Simulation summary

With GGA-PBE, we obtain for the (001) monoclinic Ir<sub>2</sub>SbAsS<sub>2</sub> surface (P2<sub>1</sub>, #4) (11.8 Å thick film) an IP of 4.93 eV.
With r²SCAN, we obtain for a (010) film of YScInN3 (about 7 Å thick (on the ordered crystal's own axes)) an IP of 3.99 eV.
With LDA, we obtain for a 2D sheet of monoclinic ordered Hf<sub>0.8</sub>Zr<sub>0.2</sub>Se<sub>2</sub> (C2/m, #12) (layer count 2) an IP of 5.88 eV.
With GGA-PBE, we obtain for the (0001) α-quartz SiO<sub>2</sub> surface (7.3 Å thick film) an IP of 8.40 eV. Experimentally, SiO2 (amorphous) has an ionisation energy of 9.4 eV.